Calculated properties

A nanosheet of ScAgP2S6 (P-31c, no. 163) (2 layers) was studied in HSE, where its VBM depth below vacuum equals 6.80 eV.
Mg2GaAl3O8 (R-3m, no. 166) was studied in GGA-PBEsol (remark: doubtful), where its directional harmonic mean hole mass ⟨1/m_h*⟩⁻¹ equals 2.180 m_e.
Within LAK, InGa2Al2As5 (Cm, no. 8) (remark: doubtful: it includes the strain energy of another functional's geometry) is found to have an enthalpy of formation of -0.51 eV per atom.
A (111)-oriented film of W (about 7 Å thick, with Fe for the outermost W) was studied in optB86b-vdW, where its net magnetization equals 0.54 μ_B/atom.
Within GGA-PBEsol, a sheet of HfSnSe2S2 is found to have an enthalpy of formation of -0.86 eV per atom.
Within PBE+D3(BJ), Zn3S2Se(11-20) (P3m1, no. 156) (7.7 Å film) is found to have an electron affinity (EA) of 3.56 eV.
Within GGA-PBE, InGaTe2(11-20) (R-3m, no. 166) (4.2 Å film) is found to have an E_surf of 0.12 J/m^2.
Within LDA, dhcp Co(10-10) (8.6 Å film) is found to have a mean density of states in a window of roughly ±0.2 eV centred on E_F of 1.072 states/eV per atom, a spin polarisation of the electronic states near the Fermi level of -66.95 % and a largest on-site spin moment of 1.764 μB.